DFT results

At the r2SCAN+rVV10 level, AuF3MnSr2Te2 [R-3m] shows a shear modulus G of 18 GPa and an elastic modulus (E) of 49 GPa.
According to HSE06 hybrid DFT, Pt4Sb4Zr3 [Pc] has a calculated direct band gap of 1.22 eV.
According to r2SCAN+rVV10, AuF7Ru [P2_12_12_1] has a theoretical density of 5.76 g/cm³, a decomposition energy (negative if stable) of 0 meV atom⁻¹ and a cohesive energy of 3.50 eV per atom.
According to r2SCAN+DMFT at 600 K with a fixed double counting, paramagnetic, NbV5Hg2 [P-4m2] (double counting: fixed, bands: r2scan, kelvin: 600) has a calculated paramagnetic-phase band gap from dynamical mean-field theory of 0.0 eV, a largest screened local moment along one axis from paramagnetic DMFT of 0.69 Bohr magnetons and a maximum DMFT instantaneous local moment √⟨m_z²⟩ of 2.04 Bohr magnetons.
At the r2SCAN meta-GGA level, Cs2Ge4S10Zn [I-4] shows an electronic dielectric permittivity ε_el (r2SCAN meta-GGA) of 3.83.
According to r2SCAN meta-GGA, RuSiTi2 [I4/mcm] has an average volume per atom of 15.2 Å³ per atom.
At the r2SCAN+U level, FeF3 (iron(III) fluoride) [Cmcm] shows a shear modulus G of 27 GPa and an elastic modulus (E) of 69 GPa.
At the r2SCAN+rVV10 level, the (101) CdFr2MgNd2Po6 surface [Amm2] shows a surface energy γ of 0.39 J/m^2.
At the r2SCAN+rVV10 level, CuI5P [P-1] shows an average volume per atom of 36.9 Å³ per atom.
According to r2SCAN meta-GGA, Fr2HgO2 [P4_2/mnm] has a bulk modulus B of 15 GPa.
At the r2SCAN meta-GGA level, OSnSr [C2/m] shows a theoretical density of 5.19 g/cm³, a decomposition energy (negative if stable) of 62 meV atom⁻¹, a cohesive energy of 4.55 eV per atom and a total DOS at the Fermi energy of 0.08 per eV per atom.
At the r2SCAN+U level, GaInNi2O5 [P6_3/mmc] shows a formation energy of -1.54 eV per atom.
At the r2SCAN+DMFT at 600 K with a fixed double counting level, Co3MoN4 [R3m] shows a DMFT magnetic-ion character of the band-edge states (lesser of the two edge values, 0 if there is no gap or a broad band defines it) of 0.00 %.
According to r2SCAN meta-GGA, LaNaO6V2 [Fm-3m] has a bulk modulus B of 209 GPa.
According to r2SCAN meta-GGA, CuLiO2Sr [C2/c] has a theoretical density of 4.68 g/cm³, a decomposition energy (negative if stable) of 85 meV atom⁻¹ and a cohesive energy of 4.49 eV per atom.
According to r2SCAN meta-GGA, Au7BiCr [C2/m] has a magnetic moment per atom of 0.00 μ_B/atom.